{"formula": "S3Zr2 (010) surface", "sg": "C2/m, no. 12", "case": "16.1 Å film", "xc": "DFT (LDA)", "remark": "doubtful: it includes the strain energy of another functional's geometry", "surface formation energy [J/m^2]": 0.9}
{"formula": "La5AuSn2", "sg": "Pbam", "case": "Sb substituting for Sn, 1 in 8", "xc": "DFT-HSE06", "ΔE_sub [eV]": -0.8}
{"formula": "ordered Mg0.75Zn0.25O", "sg": "C2/m, no. 12", "case": "neutral Va_Mg center (site 3 of 3), 32-atom cell", "xc": "WC", "total magnetization of the cell [μ_B]": 1.999, "largest on-site spin moment [μ_B]": 0.304}
{"formula": "AuCaGa (110) surface", "sg": "C2/m, no. 12", "case": "7.8 Å film", "xc": "SCAN+rVV10", "electronic DOS in a window of about ±0.2 eV centered on the Fermi energy [states/eV per atom]": 0.640}